Simulation summary

Q: What does r2SCAN+D3(BJ)-ATM give for Bi6Sb2SeSTe10 in P1, no. 1 (remark: doubtful: it includes the strain energy of another functional's geometry)?
A: The mixing enthalpy with respect to Cm Bi$_{3}$SbSeTe$_{5}$ and Cm Bi$_{3}$SbSTe$_{5}$ is 0.058 meV atom⁻¹.